First-principles data

periclase (MgO), Fe on the Mg site by r2SCAN meta-GGA → Bader charge on Fe for defect charge state q = +3 1.96 e, Bader charge on Fe for defect charge state q = +1 1.81 e, Bader charge on Fe for defect charge state q = 0 1.35 e, Bader charge on Fe for defect charge state q = -1 0.73 e
zinc-blende GaAs [F-43m], Fe in an interstitial position by r2SCAN meta-GGA → Bader charge on Fe for defect charge state q = +2 0.72 e, Bader charge on Fe for defect charge state q = +1 0.55 e, Bader charge on Fe for defect charge state q = 0 0.33 e